spinel cadmium aluminate, +1.6% uniaxial strain along [001]; GLLB-SC; electron band mass: 0.37 m_0
2H-lead(II) iodide; DFT-LDA; electron band mass: 0.29 m_0
AlGa3O6 in R3, -1% biaxial strain in the (0001) plane; GGA-PBE; electron band mass: 0.27 m_0
Al₃As₂Sb in P3m1, -1.5% biaxial strain in the (0001) plane; PBEsol+D3; electron band mass: 0.31 m_0
Hf₂KLaO₆ in Amm2; GGA-PBE (remark: doubtful); electron band mass: 0.78 m_0
SZO in Pm3̄m, on the lattice of SrTiO3; LAK; electron band mass: 0.46 m_0
GeHfO₈Si₂ in P1̄; r²SCAN; electron band mass: 0.51 m_0
zirconium orthosilicate in F4̄3m; r²SCAN; electron band mass: 0.66 m_0
ordered Ge₀.₅Si₀.₅OS in C2; GGA-PBEsol (remark: doubtful); electron band mass: 0.93 m_0
ordered KTa₀.₅Nb₀.₅O₃ in P4mm, -0.8% biaxial strain in the (001) plane; GGA-PBE (remark: doubtful); electron band mass: 0.42 m_0
ordered Mg₀.₅Zn₀.₅TiO₃ in C2/c; rSCAN; electron band mass: 2.56 m_0
ordered Mg₀.₅Zn₀.₅O in Pmn2₁, +1% uniaxial strain along [010]; PBE+D3(BJ); electron band mass: 0.28 m_0
CdH₂O₂ in P3̄m1; revTPSS; electron band mass: 0.31 m_0
LaLuO₈Ta₂ in C2, -2.4% biaxial strain in the (100) plane; r2SCAN+rVV10; electron band mass: 1.45 m_0
Al₂LuO₆Y in P3̄m1; GGA-PBEsol; electron band mass: 0.38 m_0
NaH₂AlCO₅ in Imma; GGA-PBEsol (remark: doubtful); electron band mass: 1.60 m_0
Na2WO4 in Fd-3m, -3% uniaxial strain along [111]; DFT-LDA; electron band mass: 0.52 m_0
ordered In₁.₅Ga₀.₅O₃ in R3; mBJ; electron band mass: 0.27 m_0
C₃Si₂ in I4̄m2, -1.2% uniaxial strain along [001]; DFT-LDA; electron band mass: 0.37 m_0
PtS₄Sn in P3m1, -0.8% biaxial strain in the (0001) plane; PBE+D3(BJ); electron band mass: 0.54 m_0
barium hafnium sulfide in P3m1; WC; electron band mass: 0.80 m_0
ordered Hf₀.₅Zr₀.₅GeO₄ in I4̄, +1.5% biaxial strain in the (001) plane, other dimensions held; GGA-PBEsol; electron band mass: 0.84 m_0
WMoO6 in Pm, +2.4% biaxial strain in the (001) plane; optB88-vdW (remark: doubtful); electron band mass: 1.10 m_0
24R-silicon carbide; GFN1-xTB (tight binding); electron band mass: 0.59 m_0 [experiment: SiC (α, wurtzite, P63mc): electron mass = 0.6 m_e]